DFT results

## a-InGaZnO$_4$ cooled at a rate of 3 × 10¹² K/s, In atom (with a share of the trapped electrons; neighbours O at 2.13, 2.14, 2.16, 2.32 and 2.38 Å; nearest metal In at 2.95 Å; 2.51 Å from the defect) at interstitial H (charge -1; as a hydroxyl; nearest metals In at 2.5 Å, Zn at 2.6 Å, In at 2.6 Å, Ga at 2.8 Å and Zn at 2.8 Å)
HSE06 ΔSCF on r2SCAN geometries results
remark: not checked against measurements; a learned potential made the glass; it may ionize in a larger cell; metals trap two of the electrons, and in HSE06 such forms are almost never as stable as charge +1; without the cell's charged background, about 0.2 eV higher per unit of positive charge
core-level In 3d binding-energy shift (relative to its element's mean in the defect-free film): -0.36 eV